DFT results

Formula, Space group, Case, Functional, Remark, Mean Fermi velocity [10⁵ m/s]
TaRu, #63, at the lattice parameters of TaCu, HSE, doubtful, 3.939
Au2InSn, P4/mmm, on the lattice of Au2AgSn, TM, doubtful, 8.983